Crystal  Space group  Method  ρλ [10⁻¹⁶ Ω m²]  ρλ along the best axis [10⁻¹⁶ Ω m²]  ρ × λ (worst-case axis) [10⁻¹⁶ Ω m²]  Transport spin polarization (negative if minority spins dominate) [%]
Sc2Zr12Ni10Cu41  P-6, No. 174  DFT-r2SCAN  43.9  30.8  55.7  0.0